Crystal & Space group & System & Method & Remark & Result \\
\hline
alpha-beryllium monoxide & - & B at an interstitial site & r2SCAN with HSE06 band edges & a lower state may be missing; the guest may have taken a host atom's site; an unsure finite-size correction; the host's gap may be too narrow & transition level above valence band (+3/+1) 4.68 eV; transition level below conduction band (+3/+1) 4.88 eV \\
Sm-substituted polar orthorhombic ZrO2 with Sm on 18.8% of cation sites and 4.69% of the O sites vacant to compensate it & - & relaxed lattice parameters and positions (zero stress), one Zr26Sm6O61 SQS, no configurational averaging & DFT (r2SCAN) & not checked against measurements; the polar phase is strongly distorted & Hill bulk modulus 184 GPa; Hill shear modulus 78 GPa \\
beta-trisilicon tetranitride & - & Ti-on-Si substitution adjacent to a N vacancy defect, charge 0, spin 1/2, on the N site with 3 Si at a mean 1.73 Å, about Cs symmetry, nucleus: N with 3 Si at 1.73 to 1.75 Å, 3.51 Å from the atom with the most spin, mean of 2 alike & hybrid DFT (HSE06) & - & isotropic ¹⁴N hyperfine coupling a 4.79 MHz; axial ¹⁴N hyperfine coupling b (A∥ = a + 2b) 1.06 MHz; quadrupole coupling eQVzz/h of ¹⁴N -2.39 MHz; field-gradient asymmetry η 0.21; net spin on the atom (in its Voronoi cell) 0.019 electrons; net s spin on the atom (in its PAW sphere) 0.002 electrons \\
unimolecular decomposition of FeCl2(CO)4(g) to FeCl(CO)4(g) and Cl(g) & - & - & B2GP-PLYP-D3(BJ)//ωB97X-D3(BJ) & not checked against measurements; the double hybrid and the other functionals disagree & bond dissociation energy at 0 K 1.69 eV \\
amorphous HfO2 with 6.7 OH per nm² & - & 2,2,6,6-tetramethyl-3,5-heptanedione (enol) adsorbed, 2.39 nm² cell, gas at 10 Pa & transition-state theory on optB88-vdW//r2SCAN+rVV10 & not checked against measurements; one patch of a glass that a learned potential made & log10 of the equilibrium fractional coverage by the intact molecule, ignoring reactions (250 °C) 0.0 \\
amorphous TiO2 with 4.1 OH per nm² & - & reaction O-H* + MoCl5 → O-MoCl4* + HCl, 1.46 nm² cell & r2SCAN+rVV10 & one patch of a glass that a learned potential made & length of the new Mo-O bond in the product 1.79 Å \\
WSi2 & I4/mmm & W vacancy at the stacking fault on (110), with a shift of 1/4[1-11] & DFT (r2SCAN) & - & relaxation volume (far from the fault) -2.9 Å³ \\
reaction in which H2O2 in water oxidizes the germanium–silicon bond of the SiGe model cluster GeH(OH)2-SiH3 & - & 3 additional explicit water molecules, 1 M etchant, stepwise oxidation & LC-ωPBE-D3(BJ)/SMD//B3LYP-D4 & this method missed its lab check & Gibbs energy of the reactant complex relative to the separated reactants (25 °C) 23.0 kJ/mol; Gibbs energy of the first intermediate relative to the separated reactants (with the bond whole, 25 °C) 87.4 kJ/mol; Gibbs energy of the second transition state relative to the separated reactants (Ge-Si breaks and H transfer, 25 °C) 104.6 kJ/mol; Gibbs energy of the second intermediate relative to the separated reactants (with the bond broken and nothing in its place, 25 °C) 62.0 kJ/mol; Gibbs energy of the third intermediate relative to the separated reactants (with the bond broken and nothing in its place, 25 °C) 67.5 kJ/mol; Gibbs energy of the fourth transition state relative to the separated reactants (Si-O breaks and 3 H transfers, 25 °C) 85.0 kJ/mol \\
Σ5 (210)[001] symmetric tilt grain boundary of Cu3Au-type Al3Sc with substitutional Zn on Al sites & - & solute coverage 2.68 atoms/nm² & r2SCAN + Landauer transport & this method missed its lab check on pure metals' clean boundaries; may not be converged & specific resistance added to the clean boundary's 0.33 fΩ m²; specific resistance 1.87 fΩ m²; mean electron reflection probability 51.8 %; Landauer conductance per area 0.2774 ×10¹⁵ S/m² \\
otherwise Cl-covered Si(001)-2×1 & - & reaction GeH3CH3(g) → GeH2CH3* + H* (dissociative adsorption) at the two atoms of one dimer (bare Si and bare Si), 2.36 nm² cell & transition-state theory on HSE06-D3(BJ)//r2SCAN+rVV10 with a CCSD(T) cluster correction & r2SCAN+rVV10 missed its lab check on barriers & log10 of the rate of crossing the barrier in s⁻¹ (from the gas at 1 Torr, per free site, 400 °C) 4.3; log10 of the rate of crossing the barrier in s⁻¹ (from the gas at 1 Torr, per free site, 600 °C) 3.8; log10 of the rate of crossing the barrier in s⁻¹ (from the gas at 1 Torr, per free site, 800 °C) 3.5; log10 of the rate of crossing the barrier in s⁻¹ (from the gas at 1 Torr, per free site, 1000 °C) 3.3; log10 of the rate constant of crossing the barrier in s⁻¹ (from the adsorbed state, 400 °C) 10.0; log10 of the rate constant of crossing the barrier in s⁻¹ (from the adsorbed state, 600 °C) 10.7 \\
cobalt cluster (n = 4) on a monolayer WS2 support & - & best structure from the search, no reaction with the substrate & DFT-PBEsol & the same calculation in r2SCAN+rVV10 missed its lab check & binding energy per atom against isolated adatoms (positive if bound) 0.61 eV; energy per atom relative to the bulk metal 2.04 eV; binding energy per atom against free atoms (positive if bound) 3.78 eV \\
Cr adatom on free-standing monolayer 2H-WSe2 & - & - & r2SCAN+rVV10 & such values missed their lab check & transition level above valence band (+1/0) 0.79 eV; transition level below conduction band (+1/0) 0.91 eV; transition level relative to the vacuum level (+1/0) -4.56 eV \\
bare Si0.5Ge0.5(100), with buckled dimers (p(2×2)) versus amorphous SiO2 with 4.1 OH per nm² & - & initial uptake of SiCl4 with no inhibitor, precursor supplied at 10 Pa & transition-state theory on HSE06-D3(BJ)//r2SCAN+rVV10 (no better than guessing on published processes) & r2SCAN+rVV10 missed its lab check on sticking probabilities; first steps on ideal surfaces, not a film's selectivity; one patch of a glass that a learned potential made; the reference surface relaxed to a lower form; the slab has a lower form; this approach missed its lab check on selectivity; uptake on bare SiGe is rough & log10 of the uptake rate on bare SiGe over that on SiO2 (400 °C) 6.4; log10 of the uptake rate on bare SiGe over that on SiO2 (500 °C) 5.5 \\
Cu & Fm-3m & solute Ag on the (111) surface, unreconstructed, with the B step (close-packed, with a triangular microfacet), on the vicinal (332) surface with terraces 11.7 Å wide, one Ag per 7.6 Å of step, with Ag in place of a top-layer Cu atom in the terrace's middle & DFT-PBEsol & - & height above the unrelaxed terrace 0.22 Å; shortest Ag-Cu distance 2.58 Å \\
substitutional sulfur on the molybdenum sublattice of an unsupported 2H-MoS2 monolayer at 4% tensile biaxial strain & - & - & hybrid DFT (HSE06) & such sites, shapes and spins missed their lab check & net spin moment (charge +1) 1 μB; net spin moment (charge 0) 0.0 μB; net spin moment (charge -1) 1 μB \\
a free-standing (111) film of 5 cation layers cut from polar orthorhombic (Pca21) ZrO2 & - & polar axis c, with 3 NH3 taken up on each face per 46 Å² cell & r2SCAN on r2SCAN+rVV10 geometries & not checked against measurements; sensitive to the arrangement of H & vacuum level at the polarization's positive face minus that at its negative face -1.32 eV \\